Computed values

Crystal	Space group	Functional	Remark	ΔE_mix vs. F-43m CuCl and F-43m CuBr [meV atom⁻¹]
tetragonal Cu2BrCl	P-4m2	LDA	doubtful: it includes the strain energy of another functional's geometry	3.965